Computed values

formula  system  functional  remark  result
polar orthorhombic (Pca21) Hf0.25Zr0.75O2 with Ga on 12.5% of the cation sites and compensating vacancies on 3.12% of the O sites  zero pressure, single Zr21Hf7Ga4O62 SQS realization, uniform (no nucleation or domain walls) switching via Pbcm with through-plane O displacement past the cations  DFT-LDA  the same calculation in r2SCAN+rVV10 missed its lab check; the polar phase is strongly distorted; includes an atom's hop to another site; real films switch at far lower fields  intrinsic switching field from the maximum slope of the energy path, forward 16.8 MV/cm; backward intrinsic coercive field (maximum-slope estimate from the switching path) 13.5 MV/cm
free-standing (011) slab of polar orthorhombic (Pca21) Hf0.5Zr0.5O2 with 8 cation layers  polar c axis, layer-by-layer Hf/Zr ordering, 3 adsorbed H2O per face per 37 Å² surface unit cell  r2SCAN+rVV10  this method missed its lab check; includes the effect of the field from its faces' net charge; the bare film is only metastable  binding energy per adsorbed H2O relative to the pristine film (negative for favorable binding) -1.543 eV